Calculated properties

compound  symmetry  case  method  result
CaLa2CSn  #10  -  DFT-PBEsol  density of states within about 0.4 eV of the Fermi level 0.362 states/eV per atom
Nb2W2S7Te  #156  neutral Te-on-S antisite (site 1 of 7), 36-atom supercell, elemental reference states  rVV10  defect formation energy 1.51 eV